| Formula | Space group | System | Functional | Mean distance to the closest neighbouring atom [Å] | Height difference between the highest and lowest nuclei in the film [Å] | Shortest interatomic contact [Å] |
|---|---|---|---|---|---|---|
| Tl2ZnF4 (thallium zinc fluoride) | No. 139 | (001) slab, 13.8 Å film | HSE06 hybrid DFT | 2.281 | 11.31 | 1.977 |
| Li2O (lithium oxide) | No. 62 | (001) slab, 11.7 Å film | HSE06 hybrid DFT | 1.892 | 10.61 | 1.819 |
| BaPt2Al2 intermetallic | No. 129 | (100) slab, 8.9 Å film | r2SCAN meta-GGA | 2.636 | 7.148 | 2.455 |
| MoCoP (molybdenum cobalt phosphide) | No. 62 | (100) slab, 8.6 Å film | r2SCAN meta-GGA | 2.246 | 8.375 | 2.129 |
| Mg2YPd4Al | R-3m | (10-10) surface, 5.2 Å film | r2SCAN meta-GGA | 2.602 | 4.568 | 2.474 |
| MgBeSe2 (magnesium beryllium selenide) | No. 8 | (010) slab, 7.7 Å film | HSE06 hybrid DFT | 2.271 | 6.464 | 2.144 |
| CoPtCuAl5 intermetallic | No. 99 | (110) slab, 10.0 Å film | r2SCAN meta-GGA | 2.553 | 8.397 | 2.418 |
| delta-Pd2Al3 | P-3m1 | (10-10) surface, 10.9 Å film | r2SCAN meta-GGA | 2.502 | 9.570 | 2.445 |